MS0 run on Heusler AlHfNi2, substitutional Zr impurity at the Hf site, site fraction 1/8 finished: DOS within ~0.4 eV of EF = 0.659 states/eV per atom
r²SCAN run on tetragonal Se3SiY4 (1 0 0) surface (I4/mmm, No. 139), 5.7 Å slab finished: mean NN distance = 2.848 angstrom, slab thickness d between the centres of the outermost atoms = 3.274 angstrom, shortest interatomic distance = 2.785 angstrom
GGA-PBEsol run on tetragonal Co4Fe4Ni5 (1 0 0) surface (I4/m, No. 87), 8.9 Å slab finished: E_vac − EF = 4.50 eV
MVS run on monoclinic BCa3Ir2 (1 1 0) surface (C2/c, No. 15), 12.2 Å slab finished: E_vac − EF = 2.89 eV
HSE run on CaSn3GeO9 (C2) finished: calculated band gap Eg = 3.58 eV
HSE run on anti-PbCl2-type Cs2S (0 0 1) surface, 15.4 Å slab finished: electron affinity (EA) = 0.81 eV
r²SCAN+SOC run on orthorhombic Mo5TiV6 (0 1 0) surface (Cmmm, No. 65), 12.9 Å slab finished: E_vac − EF = 4.73 eV
r²SCAN+D4 run on tetragonal CuSb2Yb (1 0 1) surface (P4/nmm, No. 129), 11.7 Å slab (remark: doubtful: it includes the strain energy of another functional's geometry) finished: surface formation energy = 0.97 J m⁻²
r²SCAN+rVV10 run on trigonal FeKMo2O8 (P-3m1, No. 164), neutral K interstitial, supercell size: 36 atoms finished: total magnetization of the cell = 14 μ_B, maximum site-projected spin moment = 3.909 μ_B
HSEsol run on monoclinic AgO4Ru (C2/c, No. 15) finished: DOS within ~0.4 eV of EF = 0.255 states/eV per atom
optB88-vdW run on monoclinic LaO4V (P21/c, No. 14), substitutional Lu impurity at the vanadium site, site fraction 1/4 finished: calculated highest occupied to lowest unoccupied eigenvalue gap = 0.668 eV
HSE run on monoclinic Cr2FeSe4 (0 1 0) surface (C2/m, No. 12), 3.6 Å slab (remark: doubtful) finished: electron affinity (EA) = 5.09 eV
PBEsol+DMFT run on MnAl5 (P-62m), (10-10) surface, 8.1 Å film finished: maximum long-time d-shell magnetic moment in the paramagnetic phase = 0.874 μ_B, largest instantaneous d-shell magnetic moment = 2.243 μ_B, quasi-particle mass in units of the bare band mass = 1.558
r²SCAN run on orthorhombic AsIn4PSb2 (Amm2, No. 38) finished: bulk modulus B0 = 51 GPa
MS0 run on orthorhombic GaInSb2 (0 1 0) surface (Pmc21, No. 26), 7.7 Å slab finished: E_vac − E_VBM = 4.58 eV
r²SCAN run on hexagonal AuLaSn (11-20) surface (P63mc, No. 186), 9.5 Å slab (remark: doubtful: it includes the strain energy of another functional's geometry) finished: surface formation energy = 1.11 J m⁻²
r²SCAN run on monoclinic C10CrTi8W (C2/m, No. 12), neutral Cr-on-Ti antisite (site 3 of 4), supercell size: 40 atoms finished: DOS within ~0.4 eV of EF = 0.248 states/eV per atom, DOS spin polarization near EF = 19.17 %, total magnetization of the cell = 6.523 μ_B, maximum site-projected spin moment = 2.133 μ_B
HISS run on tetragonal LaMg5Y2 (1 0 0) surface (I4/mmm, No. 139), 13.2 Å slab (remark: doubtful: it includes the strain energy of another functional's geometry) finished: surface formation energy = 0.99 J m⁻²
r²SCAN-L run on trigonal AlAs2Ti6 (P31m, No. 157), neutral As vacancy, supercell size: 27 atoms finished: DOS within ~0.4 eV of EF = 0.850 states/eV per atom
r²SCAN run on orthorhombic IrSiTi (Pnma, No. 62), neutral Ir-on-Si antisite, supercell size: 24 atoms finished: avg. 1NN radial relaxation around the defect (+ outward, − inward) = 0.001 angstrom, largest host-atom relaxation distance = 0.175 angstrom
N12 run on trigonal Hf4Se7Te (P3m1, No. 156), substitutional Sb impurity at the Se site (site 6 of 7), site fraction 1/21 (remark: doubtful: it includes the strain energy of another functional's geometry) finished: substitution energy = 2.46 eV
r²SCAN+rVV10 run on KCN (Pmmn), (001) surface, 21.1 Å film finished: electron affinity (EA) = 1.61 eV
PBEsol+DMFT run on L12 MnNi3 (Pm-3m, No. 221), substitutional Si impurity at the Ni site, site fraction 1/24 finished: maximum long-time d-shell magnetic moment in the paramagnetic phase = 3.457 μ_B, largest instantaneous d-shell magnetic moment = 3.631 μ_B
r²SCAN run on SrSb2 (P21/m), (010) surface, 8.7 Å film finished: E_vac − EF = 3.40 eV